Calculated properties

According to r2SCAN, the (0 0 1) face of AgVOF4 [P2_1/c, No. 14] (terminated by F over O, from the bulk band edges) has an electron affinity of 5.6 eV. According to r2SCAN with HSE06 band edges, a niobium-on-silver antisite (Nb_Ag) in AgNb3O8 [Ibam, No. 72] (remark: further charges may be stable) has a zero-phonon line for hole capture in charge state +3 of 2.36 eV, a Franck–Condon relaxation energy on hole trapping by the +3 charge state of 0.81 eV, an average phonon energy ⟨ħω⟩ for hole trapping at a defect of charge +3 of 67 meV, a lower bound on the Huang–Rhys factor S for hole capture in charge state +3 of 12.0, a ΔE_b (classical, nonradiative hole capture, q = +3) of 0.74 eV and a PL peak position for radiative hole capture by the +3 charge state of 1.55 eV. At the r2SCAN level, the (010) surface of YRhO3 [Pnma] (ending in half a plane of Rh over O) shows a position of filled surface states above the valence band edge of 0.13 eV, a bulk CBM minus lowest unoccupied surface-state energy of 0.32 eV and an average surface stress (f_xx + f_yy)/2 (positive in tension) of 0.4 N/m. According to r2SCAN+rVV10 with HSE06 band edges, tin-site gallium (Ga_Sn) in 4H-tin disulfide has a trap level E_t − E_v (0/−1) of 0.76 eV and a trap depth E_c − E_t (0/−1) of 1.40 eV. At the r2SCAN level, the (1 1 0) face of Ag2CuAsS4 [I-4, No. 82] (terminated by S over AgCu, from the bulk band edges) shows a valence band maximum below the vacuum level of 6.2 eV. At the r2SCAN level, the (1 1 1) face of C15 CaPt2 [Fd-3m, No. 227] (terminated by half a plane of Pt over Ca) shows a surface formation energy of 1.4 J/m2. At the r2SCAN+rVV10 level, the (0 1 0) face of Cu2ZrTe3 [C2/m, No. 12] (terminated by Cu2ZrTe3 over Cu2ZrTe3) shows a surface formation energy of 0.7 J/m2. According to r2SCAN+rVV10, BiPaSe4 [P2/m, No. 10] has a calculated monolayer energy gap of 1.51 eV, a calculated minimum vertical band gap of the free-standing layer of 1.62 eV and a calculated monolayer bandgap with SOC of 1.31 eV.